First-principles data

[r2SCAN+rVV10//rev-vdW-DF2] Mo(C6H6) adsorbed on Mo(321) with an O precoverage of 16.2 nm⁻², surface cell area 1.11 nm² (remark: the same calculation in rev-vdW-DF2 missed its lab check on clean surfaces; an adsorbed state may be short-lived; an adsorbate's ring lies on the surface, and has nearly left its metal; it binds differently on the clean surface): adsorption energy penalty vs. the clean surface (positive = weaker binding) = 0.67 eV
[ωB97X-D3(BJ)] saddle point of the gas-phase PtF6 + (CH3)3CNH2 → Pt((CH3)3CNH)F5 + HF protolysis step, on the triplet potential energy surface: breaking platinum–fluorine bond distance = 2.62 Å, Pt-F Mayer bond order (breaking bond) = 0.17, breaking hydrogen–nitrogen bond distance = 1.61 Å, H-N Mayer bond order (breaking bond) = 0.12, incipient Pt–N bond distance = 2.69 Å, Pt–N Mayer bond order (forming bond) = 0.17
[r²SCAN] rhombohedral perovskite LaAlO3, aluminum-site bismuth, μ_tot(q = +1) = 1 μB, μ_tot(q = 0) = 0 μB (remark: one charge is never the lowest (negative U); such barriers missed their lab check, and real ones can be far lower): classical thermal barrier for electron capture from the 1D configuration-coordinate model, starting charge state +1 = 0.60 eV, Marcus-theory energy barrier to electron capture, initial charge +1 = 0.27 eV, classical hole capture barrier at charge 0 from the configuration coordinate diagram = 0.35 eV, Marcus activation energy for hole capture by the defect in charge state 0 = 0.24 eV
[dielectric-dependent r2SCAN hybrid on r2SCAN geometries] ZnO [P6_3mc, no. 186], substitutional Cd on the Zn site at a perfect basal ⟨a⟩ screw dislocation, Burgers vector 1/3⟨11-20⟩, line along ⟨11-20⟩, core structure: shuffle set, in the middle of a six-membered ring, one defect per 12.9 Å of line (remark: the same calculation in r2SCAN missed its lab check in Si): dislocation binding energy of the defect with charge 0, positive if attractive = 0.56 eV
[r2SCAN+rVV10] CF4* on bixbyite Y2O3(111) fluorinated with 3.1 bridging F per nm², not dissociated, surface concentration 0.52E14 cm-2: closest bonding distance of adsorbate F to surface Y = 2.78 Å, largest adsorption-induced change in C-F bond length = -0.019 Å
[r²SCAN] an N vacancy near the interface of Si3N4 on the polar faces of GaN, 2.2 Å into the amorphous Si3N4 from interface 2, the N face, (000-1), of GaN against Si3N4, at a site bonded to 3 Si (remark: one site in one model; its rebonding leaves an atom further out short of a bond; not converged with the cell's size; the same calculation in HSE06 missed its lab check): effective electron correlation energy, U_eff, of the defect in charge state +1 = 2.13 eV
[LAK with a full core hole on r2SCAN geometries] amorphous In-Ga-Zn-O (In:Ga:Zn = 3:2:1), random O atom, without defects (remark: such values missed their lab check; a learned potential made the glass): mean O K-edge absorption onset over the 4 sites bonded to 2 In, 1 Ga and 1 Zn (cross-section threshold 0.25 Mb, 1 eV broadening, calibrated to the measured ZnO peak) = 532.09 eV, mean O K-edge absorption threshold energy over the 3 sites coordinated to 2 In and 1 Zn (defined at 0.25 Mb, 1 eV broadening, energy axis calibrated on the measured ZnO peak) = 531.04 eV, mean O K-edge absorption threshold energy over the 7 sites coordinated to 3 In and 1 Ga (defined at 0.25 Mb, 1 eV broadening, energy axis calibrated on the measured ZnO peak) = 531.90 eV, mean O K-edge absorption threshold energy over the 5 sites coordinated to 3 In and 1 Zn (defined at 0.25 Mb, 1 eV broadening, energy axis calibrated on the measured ZnO peak) = 531.60 eV, photon energy at which the O K-edge absorption cross-section rises to 0.25 Mb (mean of the 5 sites where the absorber is bonded to 4 In, 1 eV broadening, calibrated on the experimental ZnO peak) = 531.64 eV, mean O K-edge absorption threshold energy over the 3 sites coordinated to 1 In and 2 Ga (defined at 0.25 Mb, 1 eV broadening, energy axis calibrated on the measured ZnO peak) = 531.97 eV
[HSE] bixbyite In2O3, gallium–zinc defect pair (Ga_{In}–Zn_{In}), charge 0, spin 1/2, on the In site with 6 O at a mean 2.18 Å and the In site with 6 O at a mean 2.19 Å, about C1 symmetry, nucleus: In with 6 O at 2.13 to 2.21 Å, 2.21 Å from the atom with the most spin (remark: a lower, rearranged state exists; the isotropic part lacks core polarization): isotropic hyperfine coupling constant a_iso for ¹¹⁵In = -104 MHz, ¹¹⁵In anisotropic HF coupling A_aniso (A∥ = A_iso + 2A_aniso) = -2.89 MHz
[transition-state theory on rev-vdW-DF2//r2SCAN+rVV10] hydroxylated monoclinic ZrO2(001), with 7.5 bridging OH per nm², reaction O-Zr(NMe2)3* + H2O → O-Zr(NMe2)2(OH)* + HNMe2 (co-reactant's ligand exchange; following O-H* + Zr(NMe2)4 → O-Zr(NMe2)3* + HNMe2; the grafted Zr is bonded to two O and one OH of the surface), 1.07 nm² cell (remark: r2SCAN+rVV10 missed its lab check on barriers; a higher saddle may lie on the way; a lower path may exist; the barrier may be largely the molecule's release from another site): log10 of the rate constant (s⁻¹) for reaction from the adsorbed state at 300 °C = 7.2, log10 of the rate constant (s⁻¹) for reaction from the adsorbed state at 400 °C = 8.0
[HISS] Si vacancy near the SiO2 interface on both polar faces of 4H-SiC (model 3), distance 5.8 Å into the 4H-SiC layer from interface 1, 4H-SiC Si-face (0001) / SiO2, site with 4 bonds to C (remark: one site in one model; the same calculation in HSE06 missed its lab check): effective electron correlation energy, U_eff, of the defect in charge state -2 = 0.40 eV, effective electron correlation energy, U_eff, of the defect in charge state -3 = 0.69 eV
[r²SCAN] AlN [P6_3mc, no. 186], ordered alloy formed by replacing 1 out of every 8 Al atoms with Be, wurtzite phase, neutral Al7BeN8 cell with P3m1 symmetry, under uniaxial tensile stress in the [0001] direction (remark: the cell distorts with no load, and only one orientation of that was followed): longest Al-N distance at maximum stress among pairs that are neighbours in the undeformed lattice = 2.23 Å, longest Be-N distance at maximum stress among pairs that are neighbours in the undeformed lattice = 1.74 Å
[B2GP-PLYP-D3(BJ)//ωB97X-D3(BJ)] gaseous SbCl3(OMe2), name: trichloro(dimethyl ether)antimony (remark: not checked against measurements): vertical ionization energy = 9.88 eV, adiabatic ionization potential = 9.26 eV, EA (vertical) = 0.08 eV, electron affinity (adiabatic, anion in loosely held pieces) = 1.64 eV, vertical detachment energy of the anion (weakly bound fragments) = 3.65 eV
[HSE] periclase (MgO), magnesium-site technetium, μ_tot(q = +3) = 2 μB, μ_tot(q = +2) = 3 μB (remark: such values missed their lab check): relaxation energy in charge state +3, from the equilibrium geometry of charge state +2 = 1.06 eV, Huang–Rhys factor in charge state +3, starting from the geometry of charge state +2 = 13, effective vibrational quantum ħΩ at charge +3 along the generalized coordinate Q between charge states +3 and +2 = 76 meV, relaxation energy in charge state +2, from the equilibrium geometry of charge state +3 = 1.13 eV, Huang–Rhys factor in charge state +2, starting from the geometry of charge state +3 = 14, effective vibrational quantum ħΩ at charge +2 along the generalized coordinate Q between charge states +3 and +2 = 74 meV
[r2SCAN+rVV10//rev-vdW-DF2] Al(CH3)3 adsorbed on Al-terminated RuAl(100) precovered with 13.0 F per nm², surface cell area 1.07 nm² (remark: the same calculation in rev-vdW-DF2 missed its lab check on clean surfaces; the surface itself rearranges; the layer rearranges into a higher form than its reference, and a lower one may exist): energy of adsorption (negative = exothermic) = -1.34 eV
[r²SCAN] amorphous Ga2O3, O atom (bonded to 3 Ga; 3.90 Å from the defect) at an O vacancy holding one H (charge -1; as H on metal; the missing O was bonded to 3 Ga; nearest metals Ga at 1.6 Å, Ga at 1.9 Å, Ga at 2.1 Å, Ga at 3.2 Å and Ga at 3.4 Å) (remark: such values missed their lab check; a learned potential made the glass; metals trap two of the electrons): ¹⁷O quadrupolar coupling constant C_Q = 6.36 MHz, η_Q = 0.47
[BEEF-vdW on rev-vdW-DF2 geometries] bare Ag(111), ordered monolayer of the carboxylic acid C7H5F9O2 (R-COOH → RCOO* + ½ H2, R = 1H,1H,2H,2H-perfluorohexyl), 2.78 molecules per nm², 1 per cell (remark: not checked against measurements): energy change per molecule on reaction of the gas with the uncoated surface (negative if energy is released) = -0.55 eV, Φ_bare = 4.65 eV